First-principles data

DFT (PBEsol) gives tetragonal Co3Sc2Ta [P4/mmm, no. 123] a C13 of 103.7 GPa, a C33 of 211.8 GPa, a C44 of 59.48 GPa, a highest spin magnetic moment among all atomic sites of 0.635 μ_B, a Poisson's ratio (Hill) of 0.320 and a speed of sound (longitudinal, polycrystalline) of 5.066 km/s.

DFT (PBEsol) predicts that Fe2AlSi [P4/mmm] has a C13 of 149.8 GPa, a C33 of 366.0 GPa, a C44 of 158.9 GPa, a Poisson's ratio (Hill) of 0.246, a speed of sound (longitudinal, polycrystalline) of 7.991 km/s and a vt (polycrystal) of 4.637 km/s.